GGA-PBEsol gives the (100) surface of Zr3Se [I-4] (11.0 Å film) a γ_surf of 1.78 J/m². r²SCAN predicts that the (100) face of Al1 Ga2 N2 P1 [Imm2] (10.2 Å film) has a γ_surf of 1.02 J/m². r²SCAN+SOC predicts that the (11-20) surface of Nb4SnC2S [P-6m2] (4.9 Å film) (remark: doubtful: it includes the strain energy of another functional's geometry) has a γ_surf of 2.00 J/m². GGA-PBEsol gives the (110) face of As1 Bi1 Ga2 [I-42d] (10.6 Å film) a γ_surf of 0.53 J/m². r²SCAN predicts that the (110) face of tantalum monoxide [Pm-3m] (6.9 Å film) has a γ_surf of 2.98 J/m². GGA-PBEsol gives the (101) face of TiTaSi (titanium tantalum silicide) [P4/nmm] (9.6 Å film) a γ_surf of 2.96 J/m². r²SCAN gives the (100) face of ordered In0.8Ga0.2N [Imm2] (3.4 Å film) a γ_surf of 1.28 J/m². r²SCAN+D3(BJ) gives the (110) surface of Zr4AuIn3 [P4/mmm] (6.6 Å film) a γ_surf of 1.65 J/m². HSE predicts that the (101) face of Cu1 O1 P1 Th1 [P4/nmm] (10.5 Å film) (remark: doubtful: it includes the strain energy of another functional's geometry) has a γ_surf of 1.41 J/m². GGA-PBEsol gives the (110) surface of Ru3RhAl4 [P4/mmm] (10.5 Å film) a γ_surf of 2.52 J/m². r²SCAN predicts that the (100) face of Ca2Ag3In2 intermetallic [C2/m] (10.2 Å film) has a γ_surf of 0.70 J/m². mBEEF predicts that the (101) face of YGa6 intermetallic [P4/nbm] (11.6 Å film) (remark: doubtful: it includes the strain energy of another functional's geometry) has a γ_surf of 0.93 J/m².